Simulation summary

r2SCAN meta-GGA run on α-quartz germanium dioxide, P_Ge–N_O, charge 0, C1 symmetry, local vibrational mode: the 7th highest of 7, in a phonon gap (remark: its lab check passed, but had no case like this) finished: mode frequency (harmonic) = 390 cm^-1, harmonic vibrational frequency with the defect's ¹⁴N replaced by ¹⁵N = 389 cm^-1
r2SCAN meta-GGA run on gallium nitride, Fᵢ–P_N, charge -1, Cs symmetry, local vibrational mode: the 9th highest of 9, mainly a stretch of Ga-F, in a phonon gap (remark: its lab check passed, but had no case like this; the structure may be metastable in r2SCAN) finished: mode frequency (harmonic) = 353 cm^-1
RPBE at r2SCAN's lattice run on gallium arsenide, N_As–Ga_As, charge 0, Cs symmetry, local vibrational mode: the 3rd highest of 3 (remark: the ground state's spin is unsure; another spin is lower in r2SCAN) finished: vibrational wavenumber in the harmonic approximation using a cell with 64 sites and a single k point = 434 cm^-1
RPBE at r2SCAN's lattice run on aluminum nitride, Ge_Al–Be_Al, charge +1, C1 symmetry, local vibrational mode: the only one, in a phonon gap (remark: its lab check passed, but had no case like this) finished: mode frequency (harmonic) = 597 cm^-1